Computed values

When CuMoO4-III (P-1, no. 2) is calculated with HSE06, on the structure from r²SCAN, of the electrons alone, at long wavelengths, the n is 2.295 and the n_max − n_min is 0.284. We ran HSE06, of the electrons alone, at long wavelengths on O5V2 (Pmmn, no. 59) and found that its n is 1.992 and its n_max − n_min is 0.451. Experimentally, it has a refractive index of 2.42. When O11Sr4V4 (C2, no. 5) is calculated with HSE06, on the structure from r²SCAN, of the electrons alone, at long wavelengths, the n is 2.114 and the n_max − n_min is 0.034. We ran HSE06, on the structure from r²SCAN+U, of the electrons alone, at long wavelengths on LiMnVO4 (Cmcm) and found that its n is 1.998 and its n_max − n_min is 0.091.